AlFI3 adsorbate on Al3Ta(110), Al-terminated | rev-vdW-DF2 (remark: an adsorbate has partly split; some starts fell apart, so it may be short-lived) | shortest adsorbate-to-substrate Al–Ta bond distance 2.72 Å | shortest aluminum-aluminum bond from adsorbate to surface 2.94 Å | shortest adsorbate-to-substrate I–Al bond distance 2.82 Å | Al–F bond length in the adsorbate 1.69 Å | max. Al-I bond length (adsorbate) 3.23 Å